Simulation summary

G0W0@r2SCAN predicts that Sr$_3$Pt$_2$ [R$\bar{3}$] has a G0W0 quasiparticle lifetime of electrons 2 eV above the Fermi level of 3.9 fs, a mean free path for inelastic scattering of 2 eV electrons at the G0W0 level of 0.7 nm, a mean free path for inelastic scattering of 5 eV electrons at the G0W0 level of 0.4 nm, a G0W0 quasiparticle lifetime of holes 2 eV below the Fermi level of 11.4 fs and a hot-hole inelastic mean free path λ$_h$ at 2 eV from one-shot GW of 0.7 nm.
G0W0@r2SCAN predicts that MgV$_4$Os$_5$ [P4/mmm] has a G0W0 quasiparticle lifetime of electrons 2 eV above the Fermi level of 3.0 fs, a mean free path for inelastic scattering of 2 eV electrons at the G0W0 level of 0.7 nm, a mean free path for inelastic scattering of 5 eV electrons at the G0W0 level of 1.2 nm, a G0W0 quasiparticle lifetime of holes 2 eV below the Fermi level of 13.4 fs and a hot-hole inelastic mean free path λ$_h$ at 2 eV from one-shot GW of 4.98 nm.
G0W0@r2SCAN gives C15 SrRh$_2$ a G0W0 quasiparticle lifetime of electrons 2 eV above the Fermi level of 6.0 fs, a mean free path for inelastic scattering of 2 eV electrons at the G0W0 level of 2.8 nm, a mean free path for inelastic scattering of 5 eV electrons at the G0W0 level of 0.9 nm, a G0W0 quasiparticle lifetime of holes 2 eV below the Fermi level of 2.0 fs and a hot-hole inelastic mean free path λ$_h$ at 2 eV from one-shot GW of 0.6 nm.
G0W0@r2SCAN gives TaN (tantalum nitride) [P$\bar{6}$2m] a G0W0 quasiparticle lifetime of electrons 2 eV above the Fermi level of 16.3 fs, a mean free path for inelastic scattering of 2 eV electrons at the G0W0 level of 6.0 nm, a mean free path for inelastic scattering of 5 eV electrons at the G0W0 level of 1.2 nm, a G0W0 quasiparticle lifetime of holes 2 eV below the Fermi level of 19.3 fs and a hot-hole inelastic mean free path λ$_h$ at 2 eV from one-shot GW of 6.0 nm.
G0W0@r2SCAN predicts that TiNbB2 [Amm2] (start: r²SCAN) has a G0W0 quasiparticle lifetime of electrons 2 eV above the Fermi level of 8.3 fs, a mean free path for inelastic scattering of 2 eV electrons at the G0W0 level of 4.2 nm, a G0W0 quasiparticle lifetime of holes 2 eV below the Fermi level of 7.3 fs, a hot-hole inelastic mean free path λ$_h$ at 2 eV from one-shot GW of 2.0 nm and a mean free path for inelastic scattering of 5 eV electrons at the G0W0 level of 0.7 nm.
G0W0@r2SCAN predicts that NaTa$_2$Se$_4$ [Imm2] has a G0W0 quasiparticle lifetime of electrons 2 eV above the Fermi level of 7.0 fs, a mean free path for inelastic scattering of 2 eV electrons at the G0W0 level of 2.4 nm, a mean free path for inelastic scattering of 5 eV electrons at the G0W0 level of 0.8 nm, a G0W0 quasiparticle lifetime of holes 2 eV below the Fermi level of 5.0 fs and a hot-hole inelastic mean free path λ$_h$ at 2 eV from one-shot GW of 1.43 nm.
G0W0@r2SCAN predicts that NiAs-type scandium monotelluride has a G0W0 quasiparticle lifetime of electrons 2 eV above the Fermi level of 1.6 fs, a mean free path for inelastic scattering of 2 eV electrons at the G0W0 level of 0.4 nm, a mean free path for inelastic scattering of 5 eV electrons at the G0W0 level of 0.6 nm, a G0W0 quasiparticle lifetime of holes 2 eV below the Fermi level of 15.8 fs and a hot-hole inelastic mean free path λ$_h$ at 2 eV from one-shot GW of 7.4 nm.
G0W0@r2SCAN gives Pd$_3$Bi$_2$S$_2$ [I2$_1$3] a G0W0 quasiparticle lifetime of electrons 2 eV above the Fermi level of 6.5 fs, a mean free path for inelastic scattering of 2 eV electrons at the G0W0 level of 1.9 nm, a mean free path for inelastic scattering of 5 eV electrons at the G0W0 level of 1.8 nm, a G0W0 quasiparticle lifetime of holes 2 eV below the Fermi level of 10.4 fs and a hot-hole inelastic mean free path λ$_h$ at 2 eV from one-shot GW of 1.26 nm.
G0W0@r2SCAN predicts that Sb$_2$AsTe [R$\bar{3}$m] has a G0W0 quasiparticle lifetime of electrons 2 eV above the Fermi level of 7.3 fs, a mean free path for inelastic scattering of 2 eV electrons at the G0W0 level of 10.2 nm, a mean free path for inelastic scattering of 5 eV electrons at the G0W0 level of 2.1 nm, a G0W0 quasiparticle lifetime of holes 2 eV below the Fermi level of 9.6 fs and a hot-hole inelastic mean free path λ$_h$ at 2 eV from one-shot GW of 11.6 nm.
G0W0@r2SCAN predicts that ordered Hf$_{0.25}$Zr$_{0.75}$N [R$\bar{3}$m] has a G0W0 quasiparticle lifetime of electrons 2 eV above the Fermi level of 7.2 fs, a mean free path for inelastic scattering of 2 eV electrons at the G0W0 level of 6.7 nm, a mean free path for inelastic scattering of 5 eV electrons at the G0W0 level of 1.05 nm, a G0W0 quasiparticle lifetime of holes 2 eV below the Fermi level of 6.4 fs and a hot-hole inelastic mean free path λ$_h$ at 2 eV from one-shot GW of 5.7 nm.
G0W0@r2SCAN gives D0a TiCu$_3$ a G0W0 quasiparticle lifetime of electrons 2 eV above the Fermi level of 2.8 fs, a mean free path for inelastic scattering of 2 eV electrons at the G0W0 level of 0.8 nm, a mean free path for inelastic scattering of 5 eV electrons at the G0W0 level of 0.69 nm, a G0W0 quasiparticle lifetime of holes 2 eV below the Fermi level of 9.5 fs and a hot-hole inelastic mean free path λ$_h$ at 2 eV from one-shot GW of 2.0 nm.
G0W0@r2SCAN predicts that Zr$_3$InN [Cmcm] has a G0W0 quasiparticle lifetime of electrons 2 eV above the Fermi level of 5.6 fs, a mean free path for inelastic scattering of 2 eV electrons at the G0W0 level of 1.8 nm, a mean free path for inelastic scattering of 5 eV electrons at the G0W0 level of 0.4 nm, a G0W0 quasiparticle lifetime of holes 2 eV below the Fermi level of 4.1 fs and a hot-hole inelastic mean free path λ$_h$ at 2 eV from one-shot GW of 1.0 nm.
G0W0@r2SCAN predicts that Ti3Ru [Immm] has a G0W0 quasiparticle lifetime of electrons 2 eV above the Fermi level of 4.69 fs, a mean free path for inelastic scattering of 2 eV electrons at the G0W0 level of 1.1 nm, a mean free path for inelastic scattering of 5 eV electrons at the G0W0 level of 0.6 nm, a G0W0 quasiparticle lifetime of holes 2 eV below the Fermi level of 5.5 fs and a hot-hole inelastic mean free path λ$_h$ at 2 eV from one-shot GW of 1.3 nm.
G0W0@r2SCAN gives AlB [R-3m] a G0W0 quasiparticle lifetime of electrons 2 eV above the Fermi level of 13.8 fs, a mean free path for inelastic scattering of 2 eV electrons at the G0W0 level of 19.3 nm, a mean free path for inelastic scattering of 5 eV electrons at the G0W0 level of 4.0 nm, a G0W0 quasiparticle lifetime of holes 2 eV below the Fermi level of 13.3 fs and a hot-hole inelastic mean free path λ$_h$ at 2 eV from one-shot GW of 15.1 nm.
G0W0@r2SCAN gives Sr3Si4 [Immm] a G0W0 quasiparticle lifetime of electrons 2 eV above the Fermi level of 4.0 fs, a mean free path for inelastic scattering of 2 eV electrons at the G0W0 level of 2.0 nm, a mean free path for inelastic scattering of 5 eV electrons at the G0W0 level of 0.8 nm, a G0W0 quasiparticle lifetime of holes 2 eV below the Fermi level of 5.5 fs and a hot-hole inelastic mean free path λ$_h$ at 2 eV from one-shot GW of 1.7 nm.
G0W0@r2SCAN predicts that AlTi$_3$N$_4$ [Pm$\bar{3}$m] has a G0W0 quasiparticle lifetime of electrons 2 eV above the Fermi level of 2.1 fs, a mean free path for inelastic scattering of 2 eV electrons at the G0W0 level of 0.5 nm, a mean free path for inelastic scattering of 5 eV electrons at the G0W0 level of 0.4 nm, a G0W0 quasiparticle lifetime of holes 2 eV below the Fermi level of 3.8 fs and a hot-hole inelastic mean free path λ$_h$ at 2 eV from one-shot GW of 2.6 nm.
G0W0@r2SCAN predicts that In$_2$SnBi$_2$ [C2/m] has a G0W0 quasiparticle lifetime of electrons 2 eV above the Fermi level of 10.8 fs, a mean free path for inelastic scattering of 2 eV electrons at the G0W0 level of 11.8 nm, a mean free path for inelastic scattering of 5 eV electrons at the G0W0 level of 1.28 nm, a G0W0 quasiparticle lifetime of holes 2 eV below the Fermi level of 8.4 fs and a hot-hole inelastic mean free path λ$_h$ at 2 eV from one-shot GW of 7.5 nm.
G0W0@r2SCAN predicts that ScHf$_3$ [P6$_3$/mmc] has a G0W0 quasiparticle lifetime of electrons 2 eV above the Fermi level of 4.6 fs, a mean free path for inelastic scattering of 2 eV electrons at the G0W0 level of 1.2 nm, a mean free path for inelastic scattering of 5 eV electrons at the G0W0 level of 0.3 nm, a G0W0 quasiparticle lifetime of holes 2 eV below the Fermi level of 2.5 fs and a hot-hole inelastic mean free path λ$_h$ at 2 eV from one-shot GW of 0.9 nm.
G0W0@r2SCAN gives Li$_2$AgIn [F$\bar{4}$3m] a G0W0 quasiparticle lifetime of electrons 2 eV above the Fermi level of 4.5 fs, a mean free path for inelastic scattering of 2 eV electrons at the G0W0 level of 5.0 nm, a mean free path for inelastic scattering of 5 eV electrons at the G0W0 level of 2.26 nm, a G0W0 quasiparticle lifetime of holes 2 eV below the Fermi level of 3.9 fs and a hot-hole inelastic mean free path λ$_h$ at 2 eV from one-shot GW of 3.3 nm.
G0W0@r2SCAN predicts that YPt2Sn [P63/mmc] has a G0W0 quasiparticle lifetime of electrons 2 eV above the Fermi level of 9.4 fs, a mean free path for inelastic scattering of 2 eV electrons at the G0W0 level of 5.6 nm, a mean free path for inelastic scattering of 5 eV electrons at the G0W0 level of 1.1 nm, a G0W0 quasiparticle lifetime of holes 2 eV below the Fermi level of 8.7 fs and a hot-hole inelastic mean free path λ$_h$ at 2 eV from one-shot GW of 2.2 nm.
G0W0@r2SCAN predicts that TiW$_3$ [Immm] has a G0W0 quasiparticle lifetime of electrons 2 eV above the Fermi level of 11.9 fs, a mean free path for inelastic scattering of 2 eV electrons at the G0W0 level of 7.5 nm, a mean free path for inelastic scattering of 5 eV electrons at the G0W0 level of 1.1 nm, a G0W0 quasiparticle lifetime of holes 2 eV below the Fermi level of 5.8 fs and a hot-hole inelastic mean free path λ$_h$ at 2 eV from one-shot GW of 1.8 nm.
G0W0@r2SCAN gives AgSnSe$_2$ (silver tin diselenide) [R$\bar{3}$m] a G0W0 quasiparticle lifetime of electrons 2 eV above the Fermi level of 19.5 fs, a mean free path for inelastic scattering of 2 eV electrons at the G0W0 level of 13.4 nm, a mean free path for inelastic scattering of 5 eV electrons at the G0W0 level of 1.9 nm, a G0W0 quasiparticle lifetime of holes 2 eV below the Fermi level of 6.6 fs and a hot-hole inelastic mean free path λ$_h$ at 2 eV from one-shot GW of 4.4 nm.
G0W0@r2SCAN gives B33 ZrAl a G0W0 quasiparticle lifetime of electrons 2 eV above the Fermi level of 6.3 fs, a mean free path for inelastic scattering of 2 eV electrons at the G0W0 level of 2.6 nm, a mean free path for inelastic scattering of 5 eV electrons at the G0W0 level of 0.8 nm, a G0W0 quasiparticle lifetime of holes 2 eV below the Fermi level of 3.4 fs and a hot-hole inelastic mean free path λ$_h$ at 2 eV from one-shot GW of 1.3 nm.
G0W0@r2SCAN gives SrNiGe$_2$ [Cmcm] a G0W0 quasiparticle lifetime of electrons 2 eV above the Fermi level of 6.7 fs, a mean free path for inelastic scattering of 2 eV electrons at the G0W0 level of 4.5 nm, a mean free path for inelastic scattering of 5 eV electrons at the G0W0 level of 1.5 nm, a G0W0 quasiparticle lifetime of holes 2 eV below the Fermi level of 4.0 fs and a hot-hole inelastic mean free path λ$_h$ at 2 eV from one-shot GW of 0.5 nm.